a-GaZnO (Ga:Zn = 5:1), O atom (bonded to 2 Ga and 1 Zn; 2.53 Å from the defect) at interstitial H (charge -1; as H on metal; nearest metals Zn at 1.7 Å, Ga at 1.7 Å, Ga at 2.6 Å, Ga at 2.6 Å and Ga at 3.3 Å) | HSE06 on r2SCAN geometries (remark: such values missed their lab check; a learned potential made the glass; usually not the lowest form at this charge) | ¹⁷O QCC (C_Q): 5.16 MHz
amorphous In-Ga-Zn-O (In:Ga:Zn = 2:3:1), O atom (bonded to 2 Ga and 1 Zn; to 2 Ga without the defect; 2.88 Å from the defect) at an O vacancy holding one H (charge -1; as H on metal; the missing O was bonded to 1 In, 2 Ga and 1 Zn; nearest metals Ga at 1.6 Å, Ga at 1.8 Å, Zn at 2.5 Å, In at 2.8 Å and Ga at 3.3 Å) | DFT (r2SCAN) (remark: such values missed their lab check; a learned potential made the glass; metals trap two of the electrons, and in HSE06 such forms are almost never as stable as charge +1) | ¹⁷O QCC (C_Q): -2.77 MHz | η (EFG): 0.49
amorphous In-Ga-Zn oxide (In:Ga:Zn = 3:1:1), O atom (bonded to 3 In and 1 Ga at 1.87 to 2.35 Å), defect-free, quenched sample 7 | DFT (r2SCAN) (remark: such values missed their lab check; a learned potential made the glass) | ¹⁷O QCC (C_Q): 3.32 MHz | η (EFG): 0.64
a-GaZnO (Ga:Zn = 2:1), O atom (bonded to 1 Ga and 2 Zn; 3.81 Å from the defect) at an O vacancy (charge 0; the missing O was bonded to 2 Ga and 2 Zn; nearest metals Ga at 1.6 Å, Ga at 1.8 Å, Zn at 2.5 Å, Zn at 2.6 Å and Zn at 2.8 Å) | DFT (r2SCAN) (remark: such values missed their lab check; a learned potential made the glass) | ¹⁷O QCC (C_Q): 5.42 MHz | η (EFG): 0.31
amorphous In-Ga-Zn-O (In:Ga:Zn = 1:1:4), O atom (bonded to 4 Zn at 1.93 to 1.99 Å), quenched, defect-free, sample ID 6 | HSE06 on r2SCAN geometries (remark: such values missed their lab check; a learned potential made the glass) | ¹⁷O QCC (C_Q): 1.18 MHz
a-InGaO (In:Ga = 1:2), O atom (bonded to 3 Ga; 2.72 Å from the defect) at interstitial H (charge -1; as H on metal; nearest metals Ga at 1.7 Å, In at 1.9 Å, Ga at 3.1 Å, Ga at 3.2 Å and In at 3.2 Å) | LAK on r2SCAN geometries (remark: such values missed their lab check; a learned potential made the glass; usually not the lowest form at this charge; includes a lasting rearrangement of the glass) | ¹⁷O QCC (C_Q): 5.07 MHz
a-InZnO (In:Zn = 1:2), O atom (bonded to 1 In and 3 Zn at 1.96 to 2.09 Å), quenched, defect-free, sample ID 4 | HSE06 on r2SCAN geometries (remark: such values missed their lab check; a learned potential made the glass) | ¹⁷O QCC (C_Q): 1.96 MHz
amorphous In-Ga-Zn-O (In:Ga:Zn = 2:1:2), O atom (bonded to 1 In, 1 Ga and 1 Zn; 2.26 Å from the defect) at an O vacancy (charge +2; the missing O was bonded to 2 In, 1 Ga and 1 Zn; nearest metals Ga at 2.1 Å, Zn at 2.4 Å, In at 2.4 Å, In at 2.7 Å and Ga at 3.0 Å) | HSE06 on r2SCAN geometries (remark: such values missed their lab check; a learned potential made the glass; includes a lasting rearrangement of the glass) | ¹⁷O QCC (C_Q): 5.70 MHz
amorphous In-Ga-Zn-O (In:Ga:Zn = 5:1:6), O atom (bonded to 1 In and 3 Zn; 3.11 Å from the defect) at interstitial H (charge -1; as H on metal; nearest metals Zn at 1.6 Å, Zn at 1.7 Å, In at 3.1 Å, In at 3.4 Å and Zn at 3.4 Å) | HSE06 on r2SCAN geometries (remark: such values missed their lab check; a learned potential made the glass; usually not the lowest form at this charge; includes a lasting rearrangement of the glass) | ¹⁷O QCC (C_Q): -1.13 MHz
amorphous Ga-Zn oxide (Ga:Zn = 1:1), O atom (bonded to 2 Ga and 1 Zn; 3.45 Å from the defect) at an O vacancy (charge 0; the missing O was bonded to 2 Ga and 1 Zn; nearest metals Zn at 1.4 Å, Ga at 1.7 Å, Ga at 3.0 Å, Ga at 3.1 Å and Ga at 3.4 Å) | LAK on r2SCAN geometries (remark: such values missed their lab check; a learned potential made the glass) | ¹⁷O QCC (C_Q): 4.96 MHz
a-InGaO (In:Ga = 2:1), O atom (bonded to 1 In and 2 Ga; 3.85 Å from the defect) at an O vacancy holding one H (charge +1; as H on metal; the missing O was bonded to 1 In and 2 Ga; nearest metals Ga at 1.8 Å, Ga at 2.0 Å, In at 2.6 Å, In at 3.3 Å and In at 3.3 Å) | LAK on r2SCAN geometries (remark: such values missed their lab check; a learned potential made the glass) | ¹⁷O QCC (C_Q): 5.20 MHz
amorphous phase of InGaZnO4 (3 K/ps quench), O atom (bonded to 1 In, 1 Ga and 1 Zn; 2.74 Å from the defect) at an O vacancy with one H 2.2 Å away (charge -1; as H on metal; the missing O was bonded to 2 Ga and 1 Zn; the metals nearest to the vacant site are Ga at 1.6 Å, Ga at 1.6 Å, Zn at 2.1 Å, Ga at 3.2 Å and Zn at 3.4 Å) | DFT (r2SCAN) (remark: such values missed their lab check; a learned potential made the glass; metals trap two of the electrons, and in HSE06 such forms are almost never as stable as charge +1) | ¹⁷O QCC (C_Q): -4.67 MHz | η (EFG): 0.80
a-InGaO (In:Ga = 3:1), O atom (bonded to 3 In and 1 Ga; 3.44 Å from the defect) at an O vacancy (charge +2; the missing O was bonded to 3 In and 1 Ga; nearest metals In at 2.1 Å, Ga at 2.4 Å, In at 2.5 Å, In at 2.7 Å and Ga at 3.3 Å) | LAK on r2SCAN geometries (remark: such values missed their lab check; a learned potential made the glass) | ¹⁷O QCC (C_Q): 3.31 MHz
a-InGaO (In:Ga = 1:5), O atom (bonded to 1 In and 2 Ga at 1.85 to 2.14 Å), quenched, defect-free, sample ID 4 | HSE06 on r2SCAN geometries (remark: such values missed their lab check; a learned potential made the glass; the sign means little, as η is near 1) | ¹⁷O QCC (C_Q): 4.54 MHz
a-InZnO (In:Zn = 2:1), O atom (bonded to 1 In and 3 Zn; 3.74 Å from the defect) at an O vacancy (charge +2; the missing O was bonded to 1 In and 3 Zn; nearest metals Zn at 1.8 Å, Zn at 2.0 Å, In at 2.7 Å, Zn at 2.7 Å and In at 3.3 Å) | DFT (r2SCAN) (remark: such values missed their lab check; a learned potential made the glass) | ¹⁷O QCC (C_Q): -2.61 MHz | η (EFG): 0.37
amorphous In-Zn oxide (In:Zn = 1:1), O atom (bonded to 1 In and 3 Zn at 1.92 to 2.08 Å), defect-free, quenched sample 5 | DFT (r2SCAN) (remark: such values missed their lab check; a learned potential made the glass) | ¹⁷O QCC (C_Q): 3.36 MHz | η (EFG): 0.56
amorphous In-Ga-Zn-O (In:Ga:Zn = 4:1:1), O atom (bonded to 3 In at 2.05 to 2.22 Å), quenched, defect-free, sample ID 7 | HSE06 on r2SCAN geometries (remark: such values missed their lab check; a learned potential made the glass) | ¹⁷O QCC (C_Q): 6.01 MHz
a-InGaO (In:Ga = 1:1), O atom (bonded to 4 In; to 3 In without the defect; 3.10 Å from the defect) at an O vacancy (charge 0; the missing O was bonded to 2 In and 1 Ga; nearest metals Ga at 1.6 Å, In at 2.0 Å, In at 2.3 Å, In at 3.6 Å and In at 3.7 Å) | LAK on r2SCAN geometries (remark: such values missed their lab check; a learned potential made the glass) | ¹⁷O QCC (C_Q): 3.35 MHz
amorphous Ga-Zn oxide (Ga:Zn = 1:2), O atom (bonded to 4 Zn; 3.93 Å from the defect) at interstitial H (charge -1; as H on metal; nearest metals Zn at 1.6 Å, Zn at 1.7 Å, Ga at 2.7 Å, Zn at 3.0 Å and Ga at 3.5 Å) | LAK on r2SCAN geometries (remark: such values missed their lab check; a learned potential made the glass; usually not the lowest form at this charge; includes a lasting rearrangement of the glass) | ¹⁷O QCC (C_Q): 1.59 MHz
amorphous In-Ga-Zn-O (In:Ga:Zn = 1:4:1), O atom (bonded to 3 Ga; 3.80 Å from the defect) at an O vacancy (charge 0; the missing O was bonded to 1 In and 3 Ga; nearest metals Ga at 1.5 Å, Ga at 2.0 Å, Ga at 2.4 Å, In at 2.5 Å and Ga at 3.2 Å) | LAK on r2SCAN geometries (remark: such values missed their lab check; a learned potential made the glass) | ¹⁷O QCC (C_Q): 4.13 MHz
amorphous In-Ga-Zn-O (In:Ga:Zn = 2:1:3), O atom (bonded to 1 In and 3 Zn; to 2 In and 2 Zn without the defect; 2.82 Å from the defect) at interstitial H (charge -1; as a hydroxyl; nearest metals Zn at 2.5 Å, Zn at 2.6 Å, In at 2.8 Å, Ga at 3.0 Å and In at 3.2 Å) | DFT (r2SCAN) (remark: such values missed their lab check; a learned potential made the glass; it may ionize in a larger cell; metals trap two of the electrons, and in HSE06 such forms are almost never as stable as charge +1; includes a lasting rearrangement of the glass; the sign means little, as η is near 1) | ¹⁷O QCC (C_Q): -1.36 MHz | η (EFG): 0.95
amorphous In-Ga-Zn-O (In:Ga:Zn = 1:3:2), O atom (bonded to 2 Ga and 1 Zn; 3.79 Å from the defect) at an O vacancy (charge +2; the missing O was bonded to 2 Ga and 1 Zn; nearest metals Ga at 1.9 Å, Zn at 2.6 Å, Ga at 2.6 Å, Ga at 3.3 Å and Zn at 3.4 Å) | HSE06 on r2SCAN geometries (remark: such values missed their lab check; a learned potential made the glass) | ¹⁷O QCC (C_Q): 6.06 MHz
amorphous In-Ga-Zn-O (In:Ga:Zn = 1:1:2), O atom (bonded to 2 In and 2 Zn; 3.52 Å from the defect) at two interstitial H from a split H2 (charge 0; as one H on metal and a hydroxyl; the metals nearest to either H are Zn at 1.6 Å, Zn at 2.5 Å, In at 2.6 Å, In at 2.6 Å and In at 2.8 Å) | DFT (r2SCAN) (remark: such values missed their lab check; a learned potential made the glass) | ¹⁷O QCC (C_Q): 2.19 MHz | η (EFG): 0.66
amorphous In-Ga-Zn-O (In:Ga:Zn = 5:1:3), O atom (bonded to 2 In and 2 Zn; 3.28 Å from the defect) at an O vacancy (charge +2; the missing O was bonded to 2 In and 1 Ga; nearest metals In at 1.4 Å, In at 2.5 Å, Zn at 2.9 Å, Ga at 3.0 Å and Zn at 3.3 Å) | DFT (r2SCAN) (remark: such values missed their lab check; a learned potential made the glass; includes a lasting rearrangement of the glass) | ¹⁷O QCC (C_Q): -2.32 MHz | η (EFG): 0.61